Simulation summary

* Ge3C2S2 (space group P3): LAK (remark: doubtful: it includes the strain energy of another functional's geometry) formation energy from the elements 0.39 eV atom⁻¹